Calculated properties

Q: What does TASK give for monoclinic lithium cadmium vanadate (LiCdVO₄) in Pc, monoclinic?
A: The theoretical offset of the lowest direct gap above the band gap from the TASK meta-GGA is 0.07 eV.

Q: What does TASK give for triclinic AgGaSiSe₄ in P1, triclinic?
A: The theoretical offset of the lowest direct gap above the band gap from the TASK meta-GGA is 0.05 eV.

Task: estimate the TASK result for hexagonal lithium zinc phosphide (LiZnP) in P6₃mc, hexagonal.
Answer: theoretical offset of the lowest direct gap above the band gap from the TASK meta-GGA 0.00 eV

Task: estimate the TASK result for orthorhombic ZnAu₂BrCl₃ in Ima2, orthorhombic.
Answer: theoretical offset of the lowest direct gap above the band gap from the TASK meta-GGA 0.22 eV

Q: What does TASK give for trigonal LiCd₂Cl₅ in P3m1, trigonal?
A: The theoretical offset of the lowest direct gap above the band gap from the TASK meta-GGA is 0.16 eV.

Task: estimate the TASK result for cubic MoSI in F4̄3m, cubic.
Answer: theoretical offset of the lowest direct gap above the band gap from the TASK meta-GGA 0.14 eV

Q: What does TASK give for rhombohedral LiCd₂BrCl₄ in R3m, rhombohedral?
A: The theoretical offset of the lowest direct gap above the band gap from the TASK meta-GGA is 0.07 eV.